Computed values

Crystal, Symmetry, Case, Method, Remark, Result
Cs2CuNiCl6, P-3m1, on the lattice of Rb2CuNiCl6, TM, -, net magnetic moment μ 0.3 μB/atom
cubic CoRu₇, Fm-3m, -, SevenNet-0 (machine-learned potential), -, VRH shear modulus G 20.76 GPa; polycrystalline Young's modulus (Hill) 60.73 GPa; elastic stiffness c11 291.2 GPa; elastic stiffness c12 261.5 GPa; elastic stiffness c44 25.98 GPa; Poisson's ratio from the Hill-averaged bulk and shear moduli 0.463
trigonal Ga₂TeSe, P-3m1, -, DFT (r2SCAN), -, hole conductivity effective mass (directional harmonic mean) 0.263 mₑ
tetragonal CsGeBr₃, P4/mmm, -, PBEsol+D3, -, volume 33 Å^3/atom
orthorhombic Na₃PuO₄, Fmmm, biaxially strained by +2.4% in the (001) plane, DFT (r2SCAN), -, net magnetic moment μ 0.4 μB/atom
Sc6FeAg2, Amm2, -, MACE-MPA-0 (machine-learned potential), doubtful; without LO-TO splitting, maximum zone-center phonon frequency (no LO-TO splitting) 210 cm⁻¹
cubic TaCo, Pm-3m, -, DFT (PBEsol), not the ground state, θD from the mean sound velocity 179.1 K
orthorhombic SrAg₂SnS₄, I222, "ε_[010] = -1.6%, uniaxial", N12-SX, -, computed band-gap energy 1.1 eV
rhombohedral GdAgS₂, R-3m, -, DFT (r2SCAN), -, heat of formation -1.5 eV/atom
NaAu3ZrTe4, P-42m, -2.4% biaxial strain in the (100) plane, DFT (LDA), -, hole conductivity effective mass (directional harmonic mean) 0.584 mₑ
orthorhombic ZnGaSnBi₃, Imm2, shear strain of +6.75% between the [001] and [100] directions, hybrid DFT (HSE06), -, average DOS within approximately ±0.2 eV of the Fermi level 0.083 states/eV per atom; elastic strain energy 12.22 meV per atom; shearing stress 1.698 GPa
tetragonal Cr₃P₂, P4/mbm, -, TM, -, net magnetic moment μ 0.6 μB/atom